First-principles data

r²SCAN+rVV10 predicts that Hg₄CdSe₅ (space group I4̄m2, #119) has a minimum site-exchange energy of two unlike atoms of 0.01 eV. RPBE gives the (0001) surface of CuGeAsTe (space group R3m) (remark: relaxed again to a volume 9% larger than its try's) an E_ad of O using RPBE of 0.72 eV, a ΔE_CO* (RPBE) of -0.67 eV and an E_ads(O) − E_ads(CO) (RPBE) of 1.39 eV. r²SCAN+rVV10 predicts that VTe₂ (space group C2/m, #12) has an E_exf (no vdW term) of 4.7 meV/Å^2. DFT-r2SCAN gives InCrO₃ (space group Pnma, #62) a calculated density of 6.80 g/cm^3, an E_hull (compound itself excluded from the hull) of 44 meV per atom and a cohesive energy of the solid of 4.97 eV/atom.